Computed values

At the r2SCAN level, near-interface C_O plus F in an a-SiO2/a-InGaZnO4 stack (in the amorphous InGaZnO4, 4.0 Å away from interface 1) (remark: one site in one model; one charge is only metastable; the glass itself may hold the carrier; includes a wider rearrangement of the stack; an unsure charge correction; the same calculation in HSE06 missed its lab check) shows a +5/+3 CTL referenced to the VBM of amorphous InGaZnO4 of 2.15 eV. At the TASK level, near-interfacial V_O defect with one N atom added, a-Al2O3 on a-InGaZnO4 (in the amorphous InGaZnO4, 0.7 Å away from interface 2) (remark: one site in one model; a metastable level in HSE06; the passivant doesn't stay bonded at the defect; includes a wider rearrangement of the stack; an unsure charge correction; the same calculation in HSE06 missed its lab check) shows a +4/+3 CTL referenced to the VBM of amorphous InGaZnO4 of 1.35 eV.